formula & case & method & remark & result \\
\hline
a free-standing (111) film of 4 cation layers cut from polar orthorhombic (Pca21) ZrO2 & polar axis c, bare & HSE06 on r2SCAN+rVV10 geometries & not checked against measurements; the k-mesh can miss a band edge & IE (positive polar face) 6.70 eV; ionisation potential at the negatively polarised face 7.87 eV; EA of the positively polarized surface 2.43 eV; EA (negative polar face) 3.60 eV; theoretical band gap E$_{g}$ (counting any surface states) 4.27 eV \\
free-standing HfO$_{2}$ slab (parent phase: polar orthorhombic Pca21, orientation: (101), cation layers: 8) & polar axis c, with 1 × (O²⁻ added on the positive face and O²⁻ taken off on the negative face) per 36 Å² cell & one-shot HSE06 on r2SCAN+rVV10 orbitals and geometries & this method missed its lab check; the k-mesh can miss a band edge & bulk-referenced ionization potential of the positively polarized surface 7.53 eV; bulk-referenced ionization potential of the negatively polarized surface 6.22 eV \\
substrate-free Hf$_{0.5}$Zr$_{0.5}$O$_{2}$ film 12 cation layers thick, cut parallel to the (101) plane of the non-polar Pbcn crystal & bare slab with cations ordered in alternating Hf and Zr planes, Miller indices for a 4.9 × 5.7 × 5.2 Å cell & one-shot HSE06 on r2SCAN+rVV10 orbitals and geometries & this method missed its lab check; the k-mesh can miss a band edge & E$_{vac}$ − E$_{VBM}$(bulk) on the side with the higher vacuum level 8.08 eV; IE from the bulk valence band edge (lower-E$_{vac}$ face) 8.00 eV \\